r2SCAN+rVV10+SOC gives Pb incorporated on the Ag sublattice (Pb_Ag) in Pt₂AgB in P2₁/m (substitution level 1/8) a density of states within about 0.4 eV of the Fermi level of 0.278 states/eV per atom. HSE06 predicts that neutral antisite Co on the Al sublattice (Co_Al) (12-fold site) in HfCoAl₅ in P4/mmm (28-atom host supercell) has a density of states within about 0.4 eV of the Fermi level of 0.242 states/eV per atom. MS-PBEl predicts that Ti2BiSb in P21 has a density of states within about 0.4 eV of the Fermi level of 0.617 states/eV per atom. GGA-PBEsol gives La8SbAs4S3 in R-3m a density of states within about 0.4 eV of the Fermi level of 0.355 states/eV per atom, a shear modulus (Hill average) of 42.16 GPa, a Young's modulus (Hill average) of 106.3 GPa, an elastic constant C11 of 128.5 GPa, an elastic constant C12 of 39.15 GPa and an elastic constant C13 of 56.06 GPa. vdW-DF-cx predicts that Al substituting for Sc (6-fold site) in Sc7Cl12 in R-3 (1 in 14) has a density of states within about 0.4 eV of the Fermi level of 0.677 states/eV per atom. r²SCAN gives Al incorporated on the Si sublattice (Al_Si) in TaIrSi in Pnma (substitution level 1/8) a density of states within about 0.4 eV of the Fermi level of 0.334 states/eV per atom. SCAN+rVV10 predicts that neutral antisite Pd on the Ga sublattice (Pd_Ga) in MgPdGa in I4mm (27-atom host supercell) has a density of states within about 0.4 eV of the Fermi level of 0.321 states/eV per atom. HISS predicts that Ir₃S₈ in R-3 has a density of states within about 0.4 eV of the Fermi level of 0.168 states/eV per atom. LDA gives Ga substituting for Si in YMo2Si2C in P4/mmm (1 in 16) a density of states within about 0.4 eV of the Fermi level of 0.539 states/eV per atom. r²SCAN gives Ca₆FeN₅ in P6₃/mcm a density of states within about 0.4 eV of the Fermi level of 0.197 states/eV per atom, a spin polarisation near the Fermi level of 99.75 % and a largest spin moment on one atom of 2.293 μB. GGA-PBEsol predicts that a neutral vacant Ni site (Va_Ni) (10-fold site) in Ni₅GeAs in P4/mmm (28-atom host supercell) has a density of states within about 0.4 eV of the Fermi level of 0.540 states/eV per atom. GGA-PBEsol predicts that Ga6NSb2PAs2 in Pm has a density of states within about 0.4 eV of the Fermi level of 0.153 states/eV per atom.